Calculated properties

We ran DD-PBE0 on HSE06 geometries on a pair made of a H interstitial and a C atom occupying an Al lattice site in alpha-Al$_2$O$_3$ (R$\bar{3}$c, No. 167) (charge -1, spin 1/2, about C1 symmetry) (remark: this charge is never the stable one) and found that its total aluminum spin population is 0.02 electrons, its total carbon spin population is 0.71 electrons, its total hydrogen spin population is 0.03 electrons and its total oxygen spin population is 0.24 electrons.
When a Ge atom occupying a N lattice site in wurtzite AlN (charge +1, spin 1, about Cs symmetry) is calculated with DD-PBE0 on HSE06 geometries, the total aluminum spin population is 0.47 electrons, the total germanium spin population is 0.93 electrons and the total nitrogen spin population is 0.60 electrons.
When a pair made of an O interstitial and a substitutional Al impurity in diamond cubic Si (charge 0, spin 1/2, about Cs symmetry) is calculated with DD-PBE0 on HSE06 geometries (remark: this charge is never the stable one; probably depends on the cell's size; sensitive to the k-mesh), the total aluminum spin population is 0.10 electrons, the total oxygen spin population is 0.02 electrons and the total silicon spin population is 0.88 electrons.